| compound | symmetry | case | theory | density of states within about 0.2 eV of the Fermi level [states/eV per atom] | spin polarisation near the Fermi level [%] | largest spin moment on one atom [μB] |
|---|---|---|---|---|---|---|
| Mn4GaAl5 (100) | C2/m, No. 12 | t_film = 17.7 Å | r²SCAN | 0.453 | -27.99 | 4.046 |